Calculated properties

According to r2SCAN+rVV10//rev-vdW-DF2, the dissociation of adsorbed CHOH into adsorbed COH and H on Ru(0001) (remark: not checked against measurements) has a reaction energy with each species adsorbed separately of -0.97 eV. According to optB88-vdW//rev-vdW-DF2, the dissociation of adsorbed Mo(CH$_{2}$CHCHCH$_{2}$) into adsorbed Mo(CH$_{2}$CHCHCH) and H on Mo(110) (remark: this method puts whole depositions too far uphill) has a reaction energy with each species adsorbed separately of -0.29 eV.